Computed values

amorphous InGaZnO$_{4}$ cooled from the melt at 270 K/ps, O atom (of a hydroxyl; neighbours Zn at 2.07 Å (which has 4 O), In at 2.17 Å (6 O), In at 2.29 Å (6 O); H at 0.991 Å; 0.99 Å from the defect) at interstitial H (charge -1; as a hydroxyl; nearest metals In at 2.5 Å, In at 2.5 Å, In at 2.8 Å, Zn at 2.8 Å and In at 3.0 Å) by DFT-r2SCAN (remark: such values missed their lab check; a learned potential made the glass; metals trap two of the electrons, and in HSE06 such forms are almost never as stable as charge +1) -> quadrupole coupling C_Q of ¹⁷O -5.46 MHz, field-gradient asymmetry η 0.27